Relaxed structures from a DFT study of a Si dangling bond (backed by two Si and one Ge) near the interface of SiO2 on Si0.5Ge0.5(001) strained to Si

They can include metastable forms and reference structures, such as a clean host or a free molecule. Learned potentials proposed many of the starting structures, and made any amorphous part.

A reaction's end (ClGe44H6O69Si89, net moment 1 μB), relaxed in r2SCAN:
209
Lattice="10.8886 0 0 0 10.8886 0 0.5626 0.159 30.5215" pbc="T T T"
O 2.87 8.138 0.101
O 8.4 2.645 0.216
Si 4.386 4.153 0.628
Si 1.71 7.058 0.575
Si 3.936 9.295 0.623
Si 1.309 1.212 0.744
Si 7.282 1.55 0.747
Si 9.47 3.745 0.831
Si 7.562 7.444 0.989
Si 9.194 9.104 1.074
Si 2.811 5.394 1.879
Ge 5.723 2.808 2.031
Si 8.344 5.46 1.984
Ge 0.227 8.184 2.045
Ge 5.59 8.256 2.017
Si 2.824 10.854 2.001
Ge 0.113 2.622 2.197
Si 8.254 10.881 2.183
Ge 4.197 6.759 3.344
Ge 4.224 1.39 3.353
Si 1.55 4.075 3.404
Si 7.034 4.154 3.469
Ge 9.711 6.77 3.452
Si 1.538 9.553 3.477
Si 6.881 9.569 3.53
Ge 9.626 1.289 3.609
Si 2.9 2.761 4.789
Ge 5.573 5.425 4.841
Si 2.896 8.169 4.788
Si 8.313 8.193 4.795
Si 8.32 2.785 4.883
Ge 0.185 5.367 4.872
Ge 0.153 10.802 4.947
Ge 5.521 10.912 4.895
Ge 1.561 1.382 6.235
Si 4.204 4.078 6.245
Ge 1.57 6.807 6.234
Ge 6.989 6.826 6.235
Ge 6.963 1.402 6.266
Si 9.671 4.065 6.291
Si 4.165 9.514 6.253
Si 9.616 9.475 6.285
Si 8.307 5.41 7.637
Ge 5.589 8.211 7.649
Si 2.842 10.853 7.647
Si 8.293 10.863 7.649
Ge 0.167 2.735 7.681
Ge 5.588 2.777 7.676
Si 2.877 5.416 7.651
Ge 0.153 8.165 7.656
Ge 4.185 1.358 9.03
Ge 9.653 6.768 9.048
Ge 9.64 1.34 9.076
Si 1.556 4.078 9.065
Si 6.992 4.097 9.074
Ge 4.211 6.805 9.069
Si 1.514 9.526 9.061
Si 6.959 9.547 9.065
Si 8.307 8.172 10.409
Si 2.893 2.744 10.46
Si 8.313 2.753 10.479
Ge 5.61 5.418 10.485
Ge 11.04 5.38 10.463
Si 2.862 8.207 10.46
Ge 11.027 10.837 10.492
Ge 5.559 10.89 10.457
Si 9.6 9.479 11.834
Ge 1.566 1.356 11.864
Ge 6.921 1.403 11.882
Si 4.228 4.071 11.879
Si 9.67 4.065 11.893
Ge 1.547 6.778 11.853
Ge 7.013 6.816 11.881
Si 4.177 9.57 11.865
Ge 10.965 8.112 13.219
Ge 5.593 8.247 13.211
Si 8.222 10.805 13.184
Ge 11.076 2.727 13.275
Si 2.915 5.413 13.264
Si 8.349 5.415 13.296
Si 2.871 10.887 13.331
Ge 5.571 2.794 13.382
Ge 9.607 1.248 14.509
Ge 4.275 6.85 14.632
Si 1.464 9.44 14.56
Si 1.598 4.077 14.664
Si 6.919 9.542 14.683
Ge 4.181 1.395 14.83
Si 7.028 4.148 14.752
Ge 9.65 6.777 14.771
Si 10.943 10.722 15.862
Si 8.382 2.658 15.976
Si 2.807 8.166 15.972
Ge 11.135 5.384 16.106
Ge 5.825 5.712 16.127
Si 8.278 8.241 16.087
Si 3.035 2.997 16.223
Ge 5.623 10.889 16.191
O 1.097 0.897 16.55
Si 10.089 3.603 17.259
Si 7.325 1.167 17.432
Si 4.244 4.602 17.365
Si 1.84 6.579 17.402
Si 3.978 9.602 17.364
Si 9.452 9.757 17.378
Si 0.821 1.996 17.708
O 2.313 2.649 17.715
Ge 6.954 7.189 17.777
O 3.079 5.634 17.92
O 8.422 10.928 17.927
H 3.062 10.549 18.06
O 5.028 3.972 18.648
H 9.663 3.984 18.618
O 6.829 2.012 18.74
O 1.13 7.21 18.726
O 10.012 8.964 18.707
Si 5.343 8.555 18.89
O 0.357 1.169 19.022
Si 6.34 3.409 19.396
O 7.559 4.487 19.44
O 9.614 6.413 19.471
Si 10.655 7.669 19.451
Si 8.028 6.041 19.654
O 5.934 9.853 19.733
O 4.767 7.525 20.043
Si 10.949 1.222 20.605
O 5.871 3.11 20.899
O 11.059 8.133 20.949
O 9.356 1.161 20.955
O 0.688 2.603 21.132
O 7.762 6.365 21.241
Si 5.653 10.406 21.233
O 4.668 0.793 21.318
O 0.731 10.776 21.252
O 3.275 2.975 21.514
Si 4.574 7.667 21.648
Si 4.734 2.353 21.752
O 7.064 10.88 21.838
O 1.589 4.97 21.872
Si 10.962 9.44 21.895
Si 1.788 3.35 22.038
O 3.048 7.27 22.003
Si 8.617 0.26 22.093
O 4.95 9.194 22.062
O 9.385 9.724 22.163
O 5.526 6.661 22.476
Si 7.034 6.128 22.674
Si 2.334 6.062 22.806
O 7.038 4.564 23.122
O 5.229 2.555 23.286
O 0.822 9.159 23.293
O 8.753 1.019 23.508
O 1.504 2.83 23.54
O 3.468 5.205 23.584
O 1.353 6.674 23.931
O 7.701 6.989 23.878
Si 6.241 3.532 24.096
H 1.987 3.209 24.281
Si 0.68 8.046 24.45
O 10.03 7.741 24.741
Si 8.101 1.225 24.961
O 7.24 2.595 24.955
O 5.39 4.427 25.146
Si 3.938 5.124 25.117
Si 8.588 7.244 25.204
O 7.176 10.819 25.337
O 4.005 6.61 25.738
O 2.813 4.178 25.81
O 1.35 8.593 25.802
O 9.333 1.394 26.001
O 8.718 5.853 26.037
O 7.987 8.423 26.157
O 5.455 8.825 26.167
H 2.828 10.594 26.306
Si 6.877 9.593 26.363
O 0.791 2.672 26.567
Si 4.554 7.649 26.852
Si 2.176 9.427 26.907
Si 10.196 2.232 27.07
Si 2.042 3.559 27.085
O 9.415 3.604 27.415
Si 8.964 5.162 27.482
O 3.287 8.407 27.529
O 6.916 10.263 27.846
O 3.06 2.589 27.879
O 5.201 4.127 27.903
O 5.4 6.765 27.911
O 1.595 4.788 28.022
O 1.149 9.959 28.059
O 10.152 6.006 28.23
O 10.42 1.21 28.327
O 5.336 1.448 28.296
O 7.562 5.173 28.271
Si 5.994 5.398 28.55
Si 4.513 2.81 28.553
Si 6.162 0.239 28.995
Si 11.105 10.826 29.038
Si 0.583 5.513 29.052
H 9.288 9.279 29.155
Cl 7.742 7.816 29.424
O 9.94 9.79 29.68
O 1.406 6.707 29.778
O 5.14 10.175 29.813
O 7.274 0.905 29.957
O 4.383 3.14 30.134
O 10.963 4.42 30.114
H 2.417 2.234 30.224
O 5.734 5.381 30.158
O 0.908 0.311 30.426

A reaction's end (ClGe44H6O69Si89, net moment 1 μB), relaxed in r2SCAN under constraints:
209
Lattice="10.8886 0 0 0 10.8886 0 0.5626 0.159 30.5215" pbc="T T T"
O 2.866 8.131 0.099
O 8.401 2.631 0.231
Si 1.697 7.061 0.576
Si 3.953 9.285 0.581
Si 1.327 1.217 0.737
Si 7.275 1.534 0.736
Si 4.379 4.183 0.656
Si 9.476 3.731 0.838
Si 9.206 9.126 0.911
Si 7.63 7.38 1.085
Si 2.799 5.406 1.904
Ge 5.733 2.81 2.03
Ge 0.206 8.203 2.016
Ge 5.613 8.218 1.958
Si 2.849 10.849 1.986
Si 8.381 5.431 2.059
Ge 0.126 2.61 2.203
Si 8.26 10.855 2.156
Ge 4.215 6.762 3.338
Ge 4.244 1.38 3.35
Si 1.552 4.068 3.42
Si 7.041 4.127 3.5
Ge 9.758 6.766 3.469
Si 1.544 9.548 3.454
Si 6.884 9.536 3.497
Ge 9.631 1.264 3.592
Si 2.914 2.747 4.793
Ge 5.58 5.423 4.845
Si 2.908 8.174 4.782
Si 8.326 8.177 4.794
Si 8.341 2.753 4.896
Ge 0.222 5.378 4.899
Ge 0.167 10.794 4.939
Ge 5.554 10.902 4.883
Ge 1.569 1.374 6.234
Si 4.216 4.071 6.248
Ge 6.998 6.818 6.234
Si 4.184 9.518 6.242
Ge 6.982 1.384 6.279
Si 9.689 4.063 6.286
Ge 1.607 6.811 6.252
Si 9.63 9.467 6.281
Si 8.322 5.406 7.638
Ge 5.603 8.21 7.647
Si 2.858 10.851 7.644
Ge 0.183 2.733 7.683
Ge 5.605 2.769 7.677
Si 2.904 5.413 7.666
Ge 0.17 8.162 7.659
Si 8.315 10.853 7.659
Ge 4.198 1.355 9.032
Ge 9.669 6.763 9.05
Ge 9.658 1.339 9.08
Si 1.571 4.075 9.07
Si 7.006 4.093 9.076
Ge 4.235 6.804 9.077
Si 1.53 9.524 9.062
Si 6.974 9.541 9.069
Si 8.322 8.166 10.413
Si 2.909 2.742 10.464
Si 8.328 2.75 10.482
Ge 5.63 5.417 10.492
Ge 11.054 5.377 10.467
Si 2.877 8.204 10.462
Ge 11.047 10.837 10.495
Ge 5.573 10.887 10.458
Si 9.617 9.478 11.834
Ge 1.581 1.356 11.87
Ge 6.934 1.402 11.883
Si 4.243 4.071 11.882
Si 9.683 4.062 11.896
Ge 1.56 6.777 11.855
Ge 7.03 6.814 11.889
Si 4.19 9.569 11.867
Ge 10.979 8.11 13.221
Ge 5.605 8.245 13.212
Si 8.237 10.805 13.183
Ge 11.088 2.726 13.279
Si 2.928 5.412 13.266
Si 8.364 5.412 13.302
Si 2.886 10.885 13.334
Ge 5.585 2.794 13.384
Ge 9.618 1.248 14.513
Ge 4.284 6.85 14.633
Si 1.476 9.439 14.562
Si 1.609 4.077 14.666
Si 6.933 9.541 14.681
Ge 4.195 1.395 14.831
Si 7.041 4.147 14.757
Ge 9.664 6.775 14.775
Si 10.955 10.72 15.863
Si 8.395 2.658 15.981
Si 2.818 8.166 15.977
Ge 11.148 5.383 16.111
Ge 5.833 5.713 16.127
Si 8.289 8.24 16.085
Si 3.046 2.996 16.222
Ge 5.636 10.887 16.188
O 1.11 0.892 16.553
Si 10.104 3.599 17.263
Si 7.335 1.162 17.432
Si 4.253 4.602 17.365
Si 1.85 6.58 17.41
Si 3.991 9.605 17.363
Si 9.463 9.754 17.377
Si 0.836 1.992 17.714
O 2.328 2.646 17.714
Ge 6.961 7.191 17.772
O 3.089 5.633 17.922
O 8.433 10.926 17.924
H 3.076 10.557 18.053
O 5.035 3.966 18.644
H 9.684 3.981 18.623
O 6.83 2.001 18.739
O 1.139 7.208 18.735
O 10.022 8.96 18.702
Si 5.354 8.561 18.891
O 0.375 1.167 19.029
Si 6.347 3.403 19.391
O 7.571 4.477 19.412
O 9.619 6.409 19.461
Si 10.658 7.666 19.454
Si 8.033 6.032 19.635
O 5.949 9.859 19.73
O 4.773 7.534 20.041
Si 10.956 1.223 20.611
O 9.359 1.17 20.946
O 5.882 3.115 20.896
O 11.047 8.133 20.953
O 0.696 2.604 21.137
O 7.746 6.351 21.214
Si 5.654 10.423 21.226
O 4.663 0.806 21.294
O 0.724 10.773 21.262
O 3.282 2.995 21.499
Si 4.576 7.683 21.647
Si 4.735 2.361 21.743
O 7.057 10.913 21.834
O 1.594 4.975 21.892
Si 10.942 9.439 21.902
Si 1.797 3.354 22.043
O 3.053 7.273 21.999
Si 8.615 0.278 22.09
O 4.943 9.215 22.053
O 9.365 9.733 22.154
O 5.534 6.694 22.481
Si 7.033 6.128 22.656
Si 2.345 6.07 22.817
O 6.998 4.57 23.11
O 5.217 2.552 23.282
O 0.783 9.154 23.305
O 8.767 1.044 23.499
O 1.53 2.817 23.541
O 3.48 5.222 23.604
O 7.753 6.968 23.835
O 1.375 6.687 23.945
Si 6.219 3.539 24.094
H 2.003 3.204 24.285
Si 0.684 8.046 24.472
O 10.058 7.683 24.804
Si 8.079 1.242 24.94
O 7.246 2.628 24.939
Si 3.916 5.111 25.147
O 5.365 4.407 25.164
Si 8.574 7.254 25.195
O 7.097 10.862 25.242
O 2.773 4.152 25.803
O 3.986 6.58 25.807
O 1.375 8.622 25.798
O 9.283 1.381 26.019
O 7.951 8.512 26.006
O 8.626 5.89 26.087
O 5.416 8.831 26.165
Si 6.825 9.643 26.288
H 2.787 10.633 26.419
O 0.737 2.656 26.622
Si 4.532 7.662 26.884
Si 2.138 9.435 26.962
Si 10.135 2.205 27.113
Si 1.999 3.553 27.092
O 9.352 3.593 27.431
Si 8.919 5.164 27.509
O 3.263 8.413 27.564
O 6.859 10.392 27.733
O 3.026 2.609 27.904
O 5.152 4.176 27.924
O 1.58 4.804 28.014
O 5.403 6.812 27.96
O 1.067 9.905 28.096
O 10.135 5.984 28.235
O 5.301 1.503 28.331
O 7.538 5.186 28.346
O 10.344 1.158 28.356
Si 4.472 2.855 28.578
Si 5.965 5.425 28.582
Cl 7.884 8.016 28.91
Si 6.143 0.271 28.958
Si 0.567 5.509 29.053
H 8.894 8.902 29.116
Si 11.029 10.772 29.094
O 1.394 6.697 29.788
O 9.921 9.744 29.775
O 5.145 10.16 29.763
O 7.26 0.899 29.946
O 10.961 4.411 30.12
H 2.432 2.274 30.248
O 4.359 3.188 30.158
O 5.707 5.426 30.191
O 0.939 0.335 30.41

A reaction's end (ClGe44H6O69Si89, net moment 1 μB), relaxed in r2SCAN:
209
Lattice="10.8886 0 0 0 10.8886 0 0.5626 0.159 30.5215" pbc="T T T"
H 2.002 2.448 0.066
O 2.856 8.137 0.094
O 8.425 2.593 0.207
Si 4.437 4.136 0.617
Si 1.711 7.05 0.588
Si 3.881 9.33 0.596
Si 7.293 1.51 0.723
Si 8.035 7.306 0.719
Si 1.41 1.319 0.776
Si 9.53 3.66 0.816
Si 9.386 9.197 0.836
H 6.695 7.505 1.609
Si 2.798 5.348 1.859
Si 8.469 5.397 1.949
Ge 5.775 2.805 2.039
Si 2.846 10.885 2.024
Ge 0.28 8.237 2.054
Si 8.259 10.801 2.127
Ge 0.08 2.539 2.248
Ge 5.355 8.353 2.175
Ge 4.261 1.402 3.364
Si 1.521 4.048 3.397
Ge 4.091 6.715 3.403
Ge 9.739 6.804 3.424
Si 7.058 4.185 3.456
Si 1.569 9.577 3.506
Si 6.872 9.567 3.538
Ge 9.559 1.231 3.62
Si 2.897 2.758 4.793
Ge 5.566 5.424 4.836
Si 2.863 8.166 4.847
Si 8.303 8.169 4.802
Ge 5.542 0.036 4.916
Si 8.309 2.78 4.886
Ge 0.182 5.387 4.86
Ge 0.138 10.798 4.958
Ge 1.551 1.381 6.236
Si 4.196 4.079 6.249
Ge 6.971 6.816 6.241
Ge 6.958 1.419 6.294
Si 9.67 4.07 6.277
Ge 1.534 6.81 6.275
Si 4.178 9.512 6.262
Si 9.605 9.467 6.291
Si 8.298 5.402 7.638
Si 2.835 10.85 7.647
Ge 0.168 2.743 7.682
Ge 5.568 2.78 7.696
Si 2.871 5.416 7.662
Ge 5.591 8.21 7.667
Ge 11.006 8.16 7.69
Si 8.291 10.867 7.659
Ge 4.169 1.353 9.042
Ge 9.641 1.345 9.08
Si 1.552 4.077 9.076
Si 6.981 4.097 9.084
Ge 4.205 6.804 9.079
Ge 9.628 6.755 9.071
Si 1.505 9.524 9.067
Si 6.957 9.55 9.078
Si 8.294 8.168 10.427
Si 2.883 2.741 10.473
Si 8.307 2.75 10.486
Ge 5.603 5.419 10.497
Ge 11.032 5.375 10.473
Si 2.853 8.205 10.467
Ge 11.025 10.841 10.499
Ge 5.549 10.888 10.466
Si 9.597 9.478 11.839
Ge 1.558 1.355 11.879
Ge 6.913 1.401 11.888
Si 4.222 4.068 11.888
Si 9.662 4.06 11.902
Ge 1.539 6.776 11.859
Ge 7 6.816 11.897
Si 4.168 9.568 11.873
Ge 10.959 8.109 13.225
Ge 5.58 8.245 13.223
Si 8.213 10.802 13.188
Ge 11.065 2.723 13.287
Si 2.907 5.41 13.271
Si 8.341 5.412 13.304
Si 2.865 10.884 13.34
Ge 5.564 2.791 13.39
Ge 9.597 1.242 14.516
Ge 4.266 6.844 14.641
Si 1.458 9.434 14.567
Si 1.591 4.073 14.67
Si 6.912 9.538 14.69
Ge 4.176 1.39 14.838
Si 7.022 4.143 14.76
Ge 9.644 6.773 14.777
Si 10.937 10.716 15.866
Si 8.375 2.653 15.983
Si 2.801 8.161 15.98
Ge 11.127 5.378 16.112
Ge 5.819 5.707 16.133
Si 8.272 8.237 16.091
Si 3.03 2.992 16.227
Ge 5.615 10.881 16.199
O 1.092 0.898 16.541
Si 10.083 3.596 17.265
Si 7.318 1.159 17.437
Si 4.239 4.596 17.371
Si 1.834 6.573 17.406
Si 3.973 9.592 17.375
Si 9.448 9.751 17.383
Si 0.815 1.988 17.709
O 2.308 2.642 17.718
Ge 6.952 7.181 17.78
O 3.073 5.627 17.922
O 8.415 10.921 17.928
H 3.056 10.542 18.067
H 9.658 3.975 18.624
O 6.818 2.002 18.742
O 5.021 3.964 18.651
O 1.124 7.205 18.727
O 10.004 8.953 18.708
Si 5.341 8.541 18.897
O 11.238 1.151 19.013
Si 6.331 3.397 19.401
O 7.551 4.475 19.437
O 9.609 6.399 19.46
Si 10.646 7.657 19.452
Si 8.024 6.027 19.655
O 5.935 9.838 19.736
O 4.774 7.504 20.046
Si 10.946 1.201 20.599
O 9.353 1.139 20.945
O 5.863 3.094 20.901
O 11.047 8.115 20.949
O 0.687 2.581 21.122
O 7.762 6.353 21.238
Si 5.657 10.385 21.241
O 0.731 10.754 21.238
O 4.672 0.771 21.324
O 3.272 2.942 21.517
Si 4.579 7.642 21.654
Si 4.733 2.33 21.759
O 1.597 4.945 21.85
O 7.067 10.859 21.841
Si 10.962 9.424 21.896
Si 1.785 3.327 22.035
O 3.053 7.243 22
Si 8.62 0.248 22.097
O 4.954 9.17 22.064
O 9.389 9.714 22.172
O 5.532 6.638 22.48
Si 7.042 6.104 22.676
Si 2.331 6.034 22.796
O 7.046 4.536 23.106
O 5.23 2.536 23.29
O 0.836 9.139 23.281
O 8.757 1.024 23.498
O 1.489 2.816 23.536
O 3.458 5.178 23.584
O 1.329 6.64 23.901
O 7.716 6.953 23.879
Si 6.248 3.516 24.093
H 1.975 3.182 24.282
Si 0.687 8.021 24.435
O 10.034 7.74 24.731
Si 8.118 1.221 24.961
O 7.242 2.584 24.957
O 5.402 4.428 25.131
Si 3.943 5.108 25.116
Si 8.6 7.229 25.207
O 7.203 10.809 25.333
O 3.998 6.597 25.729
O 2.841 4.147 25.822
O 1.392 8.544 25.771
O 9.355 1.41 25.984
O 8.751 5.846 26.049
O 7.981 8.402 26.144
O 5.459 8.812 26.115
H 2.842 10.572 26.234
Si 6.881 9.576 26.344
O 0.797 2.687 26.585
Si 4.554 7.654 26.825
Si 2.182 9.425 26.868
Si 10.202 2.229 27.083
Si 2.049 3.568 27.103
O 9.407 3.597 27.43
Si 8.967 5.157 27.498
O 3.303 8.422 27.512
O 6.876 10.231 27.829
O 3.05 2.621 27.948
O 5.205 4.144 27.887
O 5.405 6.78 27.893
O 1.6 4.83 28
O 1.137 9.967 27.978
O 5.337 1.436 28.217
O 10.413 1.21 28.327
O 7.563 5.196 28.283
O 10.135 5.985 28.291
Si 4.547 2.807 28.529
Si 5.993 5.418 28.541
Si 6.145 0.236 28.958
Si 11.187 10.857 29.031
Si 0.587 5.494 29.068
Cl 7.634 7.893 29.475
O 1.391 6.687 29.817
O 10.138 9.9 29.809
O 5.114 10.201 29.808
O 7.235 0.921 29.933
O 4.545 3.079 30.124
O 11.03 4.345 30.109
O 1.294 0.521 30.164
O 5.723 5.402 30.151

A reaction's end (ClGe44H5O69Si89), relaxed in r2SCAN:
208
Lattice="10.8886 0 0 0 10.8886 0 0.5626 0.159 30.5215" pbc="T T T"
O 2.877 8.143 0.131
O 8.389 2.653 0.235
Si 4.415 4.147 0.619
Si 1.701 7.065 0.574
Si 3.948 9.308 0.618
Si 1.354 1.279 0.743
Si 7.282 1.537 0.744
Si 9.466 3.755 0.83
Si 7.562 7.456 0.887
Si 9.23 9.18 0.857
Si 2.809 5.386 1.864
Ge 5.74 2.809 2.045
Si 8.334 5.486 1.972
Ge 0.202 8.227 2.001
Ge 5.613 8.246 2.003
Si 2.838 10.88 2.008
Ge 0.083 2.612 2.214
Si 8.27 10.862 2.167
Ge 4.196 6.757 3.328
Ge 4.236 1.401 3.365
Si 1.531 4.082 3.396
Ge 9.718 6.799 3.428
Si 7.037 4.169 3.474
Si 1.529 9.565 3.455
Si 6.874 9.58 3.526
Ge 9.603 1.283 3.618
Si 2.892 2.771 4.792
Ge 5.565 5.434 4.838
Si 2.89 8.179 4.772
Si 8.311 8.2 4.806
Ge 5.532 0.036 4.906
Si 8.315 2.789 4.894
Ge 0.174 5.4 4.858
Ge 0.153 10.809 4.944
Ge 1.557 1.387 6.234
Si 4.199 4.086 6.245
Ge 1.568 6.822 6.228
Ge 6.979 6.828 6.232
Si 4.165 9.518 6.243
Ge 6.963 1.413 6.282
Si 9.672 4.082 6.281
Si 9.619 9.486 6.288
Si 8.304 5.419 7.638
Ge 5.587 8.218 7.649
Si 2.841 10.858 7.643
Ge 0.168 2.747 7.678
Ge 5.58 2.785 7.683
Si 2.873 5.426 7.65
Ge 0.152 8.172 7.66
Si 8.296 10.872 7.658
Ge 4.18 1.361 9.033
Ge 9.641 1.354 9.078
Si 1.554 4.086 9.066
Si 6.987 4.105 9.077
Ge 4.209 6.813 9.069
Ge 9.652 6.773 9.051
Si 1.512 9.533 9.062
Si 6.956 9.554 9.068
Si 8.303 8.176 10.411
Si 2.889 2.749 10.462
Si 8.309 2.76 10.483
Ge 5.605 5.426 10.488
Ge 11.037 5.384 10.466
Si 2.858 8.212 10.462
Ge 11.027 10.847 10.492
Ge 5.555 10.895 10.46
Si 9.598 9.485 11.832
Ge 1.564 1.362 11.869
Ge 6.917 1.407 11.884
Si 4.225 4.074 11.881
Si 9.667 4.069 11.896
Ge 1.544 6.782 11.854
Ge 7.01 6.821 11.883
Si 4.173 9.574 11.868
Ge 10.961 8.115 13.218
Ge 5.588 8.249 13.213
Si 8.218 10.808 13.184
Ge 11.07 2.729 13.278
Si 2.911 5.415 13.266
Si 8.344 5.418 13.297
Si 2.868 10.89 13.333
Ge 5.565 2.796 13.385
Ge 9.602 1.248 14.511
Ge 4.272 6.85 14.634
Si 1.46 9.441 14.561
Si 1.594 4.077 14.665
Si 6.916 9.542 14.684
Ge 4.177 1.395 14.833
Si 7.024 4.149 14.754
Ge 9.645 6.779 14.771
Si 10.938 10.72 15.863
Si 8.377 2.657 15.977
Si 2.803 8.165 15.973
Ge 11.129 5.383 16.105
Ge 5.82 5.71 16.129
Si 8.271 8.239 16.089
Si 3.029 2.995 16.226
Ge 5.616 10.884 16.192
O 1.092 0.897 16.546
Si 10.084 3.601 17.259
Si 7.318 1.162 17.43
Si 4.239 4.599 17.367
Si 1.834 6.577 17.401
Si 3.974 9.595 17.369
Si 9.447 9.754 17.379
Si 0.813 1.992 17.71
O 2.306 2.646 17.716
Ge 6.95 7.183 17.779
O 3.074 5.633 17.917
O 8.416 10.926 17.923
H 3.058 10.546 18.06
O 5.02 3.969 18.649
H 9.659 3.985 18.616
O 6.815 2.004 18.735
O 1.122 7.208 18.722
O 10.004 8.957 18.704
Si 5.338 8.543 18.897
O 11.231 1.16 19.016
Si 6.331 3.399 19.397
O 7.554 4.474 19.429
O 9.607 6.404 19.462
Si 10.646 7.661 19.45
Si 8.023 6.027 19.653
O 5.931 9.841 19.734
O 4.767 7.509 20.047
Si 10.942 1.21 20.603
O 5.866 3.096 20.898
O 11.049 8.121 20.946
O 9.35 1.153 20.956
O 0.689 2.589 21.122
O 7.756 6.341 21.238
Si 5.65 10.392 21.238
O 0.725 10.761 21.241
O 4.663 0.777 21.316
O 3.274 2.959 21.512
Si 4.575 7.648 21.655
Si 4.731 2.336 21.754
O 7.06 10.872 21.836
O 1.591 4.954 21.863
Si 10.955 9.429 21.894
Si 1.787 3.335 22.036
O 3.049 7.25 22.007
Si 8.613 0.252 22.097
O 4.951 9.177 22.064
O 9.378 9.715 22.159
O 5.528 6.643 22.48
Si 7.036 6.102 22.677
Si 2.325 6.044 22.807
O 7.032 4.537 23.12
O 5.224 2.534 23.287
O 0.817 9.147 23.287
O 8.748 1.012 23.509
O 1.498 2.811 23.535
O 3.451 5.187 23.596
O 1.324 6.655 23.912
O 7.72 6.956 23.87
Si 6.236 3.51 24.101
H 1.977 3.183 24.282
Si 0.677 8.034 24.447
O 10.027 7.747 24.756
Si 8.103 1.206 24.969
O 7.23 2.572 24.962
O 5.383 4.412 25.143
Si 3.927 5.101 25.129
Si 8.591 7.22 25.209
O 7.186 10.792 25.334
O 2.814 4.139 25.822
O 3.987 6.587 25.751
O 1.387 8.566 25.777
O 9.336 1.384 25.999
O 8.739 5.823 26.031
O 7.954 8.379 26.152
O 5.434 8.817 26.156
Si 6.868 9.567 26.36
H 2.795 10.591 26.358
O 0.793 2.638 26.604
Si 4.535 7.645 26.851
Si 2.144 9.407 26.93
Si 10.192 2.191 27.101
Si 2.042 3.532 27.105
O 9.417 3.575 27.434
Si 8.97 5.135 27.479
O 3.273 8.394 27.543
O 6.896 10.24 27.838
O 3.064 2.583 27.921
O 5.192 4.139 27.896
O 5.397 6.769 27.907
O 1.6 4.779 28.026
O 1.072 9.887 28.047
O 10.149 5.98 28.239
O 10.387 1.166 28.347
O 5.36 1.446 28.254
O 7.56 5.157 28.257
Si 4.539 2.803 28.541
Si 5.997 5.406 28.54
Si 6.167 0.235 28.974
Si 0.587 5.506 29.049
Si 11.085 10.778 29.075
Cl 7.734 7.8 29.391
O 1.41 6.701 29.779
O 9.993 9.827 29.807
O 5.13 10.194 29.808
O 7.257 0.911 29.959
O 4.481 3.101 30.133
O 10.98 4.419 30.13
O 5.741 5.388 30.154
O 1.131 0.398 30.281
H 2.481 2.467 30.4
